First-principles data

PbSiC (#164) by MS1 -> volume 21.6 Å3/atom
MgZnAl (F-43m) by HSE06 -> softest optical mode frequency at q = 0 (negative if unstable) 215.4 cm-1
Ga<sub>2</sub>AlNP<sub>2</sub> (#119) by rSCAN -> theoretical lowest direct bandgap 1.044 eV
K<sub>2</sub>AuBrCl<sub>3</sub> (#38) by HSE06 -> G<sub>H</sub> 6.32 GPa, VRH Young's modulus 16.12 GPa, frequency of the highest optical mode at Γ in the computed cell 264.9 cm-1, ΔH<sub>mix</sub> relative to K<sub>2</sub>AuBr<sub>4</sub> (P4/mmm) and K<sub>2</sub>AuCl<sub>4</sub> (P4/mmm) -0.214 meV per atom, Poisson's ratio (Hill) 0.275, isotropic aggregate V<sub>P</sub> 2.434 km s⁻¹
AlZn3 (R-3m), -1.5% biaxial strain in the (0001) plane by HSE06 (remark: doubtful: it relaxed to a cell whose proportions differ from the given one's by over 8%) -> DOS within ~0.2 eV of E<sub>F</sub> 0.249 states/eV per atom, average Fermi velocity 15.16 10⁵ m/s, strain energy 2.445 meV per atom, average in-plane normal stress (+ tensile, − compressive) 0.384 GPa
Ta<sub>2</sub>ZrVN<sub>4</sub> (#99) by r2SCAN+rVV10 (remark: not the ground state; doubtful) -> volume 10.5 Å3/atom
Ca<sub>3</sub>InO (#221) by SevenNet-0 (machine-learned potential) -> volume 23.1 Å3/atom
AgAlSiSe<sub>4</sub> (#82), +2% uniaxial strain along [001], other dimensions held by PET-OMAD-S (machine-learned potential) -> strain energy 1.735 meV per atom, uniaxial tensile stress (negative in compression) 1.142 GPa